| Formula | Space group | Theory | Heat of formation [eV/atom] |
|---|---|---|---|
| hexagonal Au1 Ba4 Rh2 Zn1 | P-6m2, #187 | vdW-DF3-opt1 | -0.34 |